First-principles data

Formula & Symmetry & System & Functional & Volume [Å³ per atom] \\
\hline
Fe$_3$Ti$_2$Si & P6$_3$/mmc & - & r²SCAN & 13 \\
Ga$_2$CuLiO$_4$ & Pc & non-spin-polarized & HSE06 & 11 \\